formula; symmetry; case; functional; remark; mean in-plane tensile surface stress [N/m]
Ba3ZnON2 (100) surface; No. 123; top layer a half layer of Ba2O, then BaZnN2; r2SCAN; The ionisation energy lies outside the usual range, so it may be wrong; 0.3
Hg2SeS (11-20) surface; No. 156; top layer Hg2SeS, then Hg2SeS; r2SCAN+rVV10; -; 0.4
monoclinic Dy2O3; C2/m; (20-1) surface, ending in O over O and 2 Dy; r2SCAN; 4f levels left out; 2.8
U3Si2C2 (001) surface; No. 139; top layer a half layer of U, then Si, U and C; r2SCAN; -; 1.5
BaRh2Si2 (110) surface; No. 14; top layer Ba, then BaSi; r2SCAN; -; 0.3
TmNiSi2 (001) surface; No. 63; top layer TmNiSi2, then TmNiSi2; r2SCAN; -; 2.6
W2NiB2 (112) surface; No. 71; top layer B, then W; r2SCAN; -; 4.9
TaAgAu (001) surface; No. 129; top layer Ag, then Au; r2SCAN; -; 0.9